First-principles data

With LAK + Landauer transport, we obtain for hcp ruthenium(0001) / CsCl-structured NiAl(110) (listed bottom to top, 11:6 surface-cell match, strain ≤ 1.7%, close-packed rows parallel) (remark: the same calculation in r2SCAN missed its lab check on sharp joins of pure metals; an idealized interface) a specific resistance of 1.30 fΩ m², a mean electron reflection probability (incident from the lower Ru) of 71.7 %, a mean electron reflection probability (incident from the upper NiAl) of 53.3 % and a Landauer conductance per area of 0.4805 ×10¹⁵ S/m².
With r2SCAN + Landauer transport, we obtain for the asymmetric 54.0° grain boundary (-2 -11 8)/(-4 -1 2) (Σ63) in fcc Cu (remark: this method missed its lab check) a specific resistance of 0.189 fΩ m², a mean electron reflection probability (incident from the (-2 -11 8) grain) of 18.3 %, a mean electron reflection probability (incident from the (-4 -1 2) grain) of 17.4 % and a Landauer conductance per area of 0.9470 ×10¹⁵ S/m².
Calculations on the Σ3 (11-1)/(-1-15)[1-10] asymmetric tilt grain boundary in fcc Ir with LAK + Landauer transport (remark: the same calculation in r2SCAN missed its lab check) yield a specific resistance of 0.517 fΩ m², a mean electron reflection probability (incident from the (11-1) grain) of 48.0 %, a mean electron reflection probability (incident from the (-1-15) grain) of 51.9 % and a Landauer conductance per area of 0.9653 ×10¹⁵ S/m².
Calculations on the Σ15 (5-12)[11-2] symmetric tilt grain boundary in bcc Nb with r2SCAN + Landauer transport (remark: this method missed its lab check) yield a specific resistance of 0.589 fΩ m², a mean electron reflection probability of 52.9 % and a Landauer conductance per area of 0.8988 ×10¹⁵ S/m².
Calculations on the asymmetric 38.8° grain boundary (-8 -11 10)/(16 -5 -2) (Σ95) in fcc Rh with r2SCAN + Landauer transport (remark: this method missed its lab check; a lower structure may exist) yield a specific resistance of 0.445 fΩ m², a mean electron reflection probability (incident from the (-8 -11 10) grain) of 49.0 %, a mean electron reflection probability (incident from the (16 -5 -2) grain) of 51.9 % and a Landauer conductance per area of 1.134 ×10¹⁵ S/m².
Calculations on the (30-34) twin boundary in WC-type WC with LAK + Landauer transport (remark: the same calculation in r2SCAN missed its lab check on pure metals' clean boundaries; a lower structure may exist) yield a specific resistance of 8.11 fΩ m², a mean electron reflection probability of 62.9 % and a Landauer conductance per area of 0.07755 ×10¹⁵ S/m².
Calculations on the Σ11 (113)[1-10] symmetric tilt grain boundary in rock-salt TiC with PBEsol + Landauer transport (remark: the same calculation in r2SCAN missed its lab check on pure metals' clean boundaries) yield a specific resistance of 16.9 fΩ m², a mean electron reflection probability of 84.4 % and a Landauer conductance per area of 0.04999 ×10¹⁵ S/m².
Calculations on the Σ31 (651)[-111] symmetric tilt grain boundary in bcc W with PBEsol + spin-orbit coupling + Landauer transport (remark: the same calculation in r2SCAN missed its lab check) yield a specific resistance of 1.17 fΩ m², a mean electron reflection probability of 47.1 % and a Landauer conductance per area of 0.4033 ×10¹⁵ S/m².